Simulation summary

H–Si(100)(2×1) with one Si–H bond per dimer atom, band of the C-H stretch of CH bonded to two C and Hf (8 modes per cell) at the reacting site after the step Si-H* + Hf(MeCp)2Me(OMe) → Si-Hf(MeCp)2(OMe)* + CH4, supercell cross-section 1.2 nm² by r2SCAN+rVV10 (remark: not checked against measurements; the product may have lower forms) => infrared intensity (per cell, field normal to the surface) 3.4 km/mol
Q³ α-cristobalite SiO2(101) surface (4.9 SiOH nm⁻²), band of the torsion of OH bonded to Si (one mode per cell) at the reacting site after the step O-SiMe3* + ZrCl4 → O-ZrCl3* + SiMe3Cl (earlier: SiMe3(NMe2) binds at O-H and loses NMe2 as HNMe2), supercell cross-section 1.6 nm² by PBEsol (remark: not checked against measurements; the product may have lower forms; rough, from few k-points) => infrared intensity (per cell, summed over both in-plane directions) 110 km/mol
amorphous HfO2 surface model (OH coverage = 6.7 nm⁻²), band of the Si-O stretch of O bonded to Hf and Si (one mode per cell) at the reacting site after the step O-H* + SiMe3(NMe2) → O-SiMe3* + HNMe2, supercell cross-section 1.2 nm² by rev-vdW-DF2 (remark: not checked against measurements; one small patch, and a learned potential made the glass; the product may have lower forms) => infrared intensity (per cell, field normal to the surface) 240 km/mol
β-Si3N4(0001) surface terminated with 6.0 NH2 and 6.0 NH per nm², band of the Si-N stretch of NH2 bonded to Si (the lower in wavenumber of 2 such; one mode per cell) at the reacting site after the step N-HfCl(NH2)2* + NH3 → N-Hf(NH2)3* + HCl (earlier: HfCl4 binds at N-H and loses Cl as HCl, then NH3 replaces the grafted group's Cl with NH2, releasing HCl (twice)), supercell cross-section 1.5 nm² by rev-vdW-DF2 (remark: not checked against measurements; the product may have lower forms; less sure, as it couples to atoms that were held) => infrared intensity (per cell, field normal to the surface) 7.6 km/mol